DFT results

At the r2SCAN+U level, a (211)-oriented cubic Nb$_{2}$Ti$_{2}$Cu$_{3}$O$_{12}$ surface [Pn$\bar{3}$] (remark: may be polar) shows a surface energy γ of 1.35 J m-2. At the r²SCAN level, a (101)-oriented tetragonal NiGe$_{2}$ surface [P4/mbm] (without spin polarization) shows a surface energy γ of 0.90 J m-2. According to r²SCAN, a (10$\bar{1}$1)-oriented hexagonal Ta$_{16}$Ba$_{13}$O$_{48}$ surface [P$\bar{6}$m2] has a surface energy γ of 0.96 J m-2. At the r²SCAN level, a (111)-oriented tetragonal Ga$_{3}$Ta$_{2}$Zr$_{3}$C surface [P4/mmm] shows a surface energy γ of 1.60 J m-2. According to r2SCAN+rVV10, a (0001)-oriented trigonal IrSbI surface [P$\bar{3}$m1] has a surface energy γ of 0.14 J m-2. According to r2SCAN+rVV10, rhombohedral BaYO2(0001) [R-3m] has a surface energy γ of 0.82 J m-2. At the r²SCAN level, a (10$\bar{1}$1)-oriented trigonal ThSi$_{3}$N surface [P$\bar{3}$m1] shows a surface energy γ of 1.22 J m-2. According to r²SCAN, the (10-12) surface of YAg3Si2O7 [P63/m] (remark: perhaps lowered by a distortion) has a surface energy γ of 1.17 J m-2. According to PBEsol, the (210) surface of LiHfAl2 [Fm-3m] has a surface energy γ of 1.39 J m-2. At the r2SCAN+rVV10 level, a (31$\bar{4}$2)-oriented rhombohedral Zr$_{6}$FeBr$_{12}$ surface [R$\bar{3}$] shows a surface energy γ of 0.22 J m-2. According to r²SCAN, a (111)-oriented tetragonal W$_{4}$VGe$_{2}$Si surface [I4/mcm] has a surface energy γ of 2.26 J m-2. According to r2SCAN+rVV10, tetragonal GdCuHg16Be2Se20(101) surface [P-4] has a surface energy γ of 0.37 J m-2.